Calculated properties

Task: estimate the r2SCAN meta-GGA result for Hf2IrAl3 in P6_3/mmc.
Answer: heat of formation -0.79 eV per atom

Q: What does r2SCAN meta-GGA give for BaRhPdSb2 in P4/nmm?
A: The heat of formation is -0.84 eV per atom.

Task: estimate the r2SCAN+rVV10 result for C5H6OS2 in P2_1/c.
Answer: heat of formation -0.17 eV per atom

Task: estimate the r2SCAN meta-GGA result for Na3SiS3 in P2_1/c.
Answer: heat of formation -1.24 eV per atom

Task: estimate the r2SCAN meta-GGA result for Y6PN2S3 in C2/m.
Answer: heat of formation -2.07 eV per atom

Q: What does r2SCAN meta-GGA give for V3Zn2N in P4132?
A: The heat of formation is -0.65 eV per atom.

Q: What does r2SCAN meta-GGA give for Ba2BeH6 in P-3m1?
A: The heat of formation is -0.47 eV per atom.

Task: estimate the r2SCAN meta-GGA result for Zr2Se3 in Cc.
Answer: heat of formation -1.59 eV per atom

Task: estimate the r2SCAN+rVV10 result for C7H5ClN2O3 in P2_1/c.
Answer: heat of formation -0.22 eV per atom

Q: What does r2SCAN+rVV10 give for Tl3Y2PuS6 in C2/m?
A: The heat of formation is -1.66 eV per atom.

Q: What does r2SCAN+rVV10 give for Ba6P2I3Cl in C2/m?
A: The heat of formation is -1.79 eV per atom.

Q: What does r2SCAN meta-GGA give for CaMg11Ag in C2/m?
A: The heat of formation is -0.06 eV per atom.